DFT results

Crystal	Symmetry	Case	Method	Remark	Result	measured
ordered GaSe0.5S0.5	P-6m2	-	PBE+D3(BJ)	-	lattice constant a 3.696 Å; lattice constant c 15.67 Å	-
ordered Sn0.5Ge0.5O2	I41/a	-	DFT (PBE)	-	computed band gap 0.9 eV	-
Ge6Si	C2/m	(100) surface, 16.3 Å film, hydrogen-capped	r²SCAN+rVV10	-	ionization energy 4.6 eV	-
ZrWSi (010) surface	Ima2	12.5 Å film	PW91	-	density of states within about 0.2 eV of the Fermi level 0.777 states/eV per atom	-
MgZn2Te3	P-4m2	neutral V_Zn (site 1 of 2), 24-atom cell	DFT-LDA	doubtful	net spin moment of the cell 0.163 μB; largest spin moment on one atom 0.066 μB	-
Co2Pd2Ag5Sn3	P3m1	-	MACE-MPA-0 (machine-learned potential)	-	elastic constant C44 14.93 GPa; highest zone-centre vibration of the computed cell 192.6 cm⁻¹	-
BaSrSb6	P4/mmm	-	DFT (PBE)	doubtful	density of states within about 0.4 eV of the Fermi level 0.605 states/eV per atom	-
ordered HfGa0.5Al0.5	Cmmm	-	DFT (PBE)	-	lattice constant a 6.035 Å; lattice constant b 8.235 Å; lattice constant c 3.017 Å; density 10.05 g/cm³; mean distance to the nearest neighbour 2.965 Å; mean distance from Hf to its 12 nearest neighbours 2.982 Å	-
NbMoSe2Te2	P-6m2	neutral V_Nb, 24-atom cell, from the pure elements	PET-OMAD-S (machine-learned potential)	doubtful: it includes the strain energy of another functional's geometry	formation energy 4.6 eV	-
ordered Cd0.5Hg0.5S	R3m	neutral F_i, 28-atom cell, from the pure elements	SevenNet-0 (machine-learned potential)	-	formation energy -1.8 eV	-
GeSi7	R3	neutral Ge-on-Si antisite (site 2 of 3), 32-atom cell	DFT (PBEsol)	-	mean outward shift of the defect site's first shell of neighbours 0.051 Å; largest shift of a host atom 0.072 Å	-
tetragonal silver thiogallate (110) surface	-	4.1 Å film	HSE06@PBE	-	computed smallest direct gap 3.719 eV	bulk AgGaS2 (I-42d): band gap 2.62 eV (298 K)
Ag2AlGaAs2I2 (100) surface	C2	9.2 Å film	DFT (PBEsol)	-	ionization energy 4.9 eV	-
Mn5Si3-type pentatitanium trisilicide	-	neutral Si_Ti (8-fold site), 32-atom cell	DFT (PBE)	-	density of states within about 0.4 eV of the Fermi level 0.715 states/eV per atom	-
TiSiC2	P3m1	-	DFT (PBE)	-	computed widest gap near the Fermi level 0.843 eV; computed gap between filled and empty levels 0.843 eV	-
Cu3CdAl8	Cmmm	Au_Cu (site 2 of 2), 1 in 6	DFT (PBEsol)	-	lattice constant a 8.229 Å; lattice constant b 12.07 Å; lattice constant c 4.107 Å; mean distance from the doped site to its 8 nearest neighbours 2.587 Å; change in volume per atom 1.820 %	-